Simulation summary

| compound | symmetry | case | theory | remark | result |
|---|---|---|---|---|---|
| Cs3HF2 | Immm | neutral Cs vacancy (site 2 of 2), 30-atom cell, from the pure elements | MACE-MPA-0 (machine-learned potential) | - | defect formation energy 1.20 eV |
| Na6PbO5 | I4mm | Cd substituting for Na (4-fold site), 16.7% Cd | RPBE | doubtful | net spin moment of the cell 0.405 μB; largest spin moment on one atom 0.088 μB |
| MgZn2SeTe2(010) surface | Imm2 | 4.3 Å film | DFT (PBE) | - | calculated smallest direct gap 1.827 eV |
| InAl3N3P | Cm | neutral Va_N defect (site 2 of 3), 24-atom cell | DFT (PBEsol) | - | mean outward shift of the defect site's first shell of neighbours 0.069 Å; largest shift of a host atom 1.331 Å |
| Ga2Al4As2PSb3 | Pm | - | hybrid DFT (HSE06) | - | calculated band gap 1.15 eV |
| BaMgBO3F | P-6 | - | vdW-DF-cx | - | calculated band gap 4.25 eV |
| InAl6P7 | Cm | neutral Al vacancy (site 3 of 6), 42-atom cell | DFT (PBEsol) | - | largest spin moment on one atom 0.227 μB |
| AgPbSn | Fmmm | - | MACE-MPA-0 (machine-learned potential) | - | energy of formation 0.02 eV per atom |